First-principles data

Compound  Space group  Method  Result
CaLaAuSe₃  #63  r2SCAN+rVV10  C44 6.5 GPa; C55 24.8 GPa; C66 24.6 GPa
C₁₂H₈CdN₂O₅  #2  r2SCAN+rVV10  C11 41.3 GPa; C12 13.6 GPa; C13 9.6 GPa; C22 97.8 GPa; C23 26.4 GPa; C33 108 GPa